First-principles data

Pd9Al2Bi (space group P4/mmm, tetragonal), Sn(Bi) defect, sublattice concentration 1/4 by r2SCAN => substitution energy -1.15 eV